First-principles data

thermal ALD recipe for Ru on Ru(0001) (pulse order: (EtC6H5)Ru(1,3-chd), CH₃OH), doses: 10 Pa for 2 s then 100 Pa for 10 s, with 5 s purges, PhEt: ethylbenzene, chd: 1,3-cyclohexadiene by a mean-field microkinetic model on optB88-vdW//rev-vdW-DF2 (worse than guessing on published processes) (remark: this model missed its lab check; the model has no sink for the precursor's carbon, so any that stays limits growth; no growth of Ru, with solid C favoured; that may be false, as this functional puts deposition too far uphill) => net Ru loading per cycle at T = 100 °C 0.00 atoms/nm², net Ru loading per cycle at T = 200 °C 0.00 atoms/nm², net Ru loading per cycle at T = 300 °C 0.00 atoms/nm², net Ru loading per cycle at T = 400 °C 0.00 atoms/nm²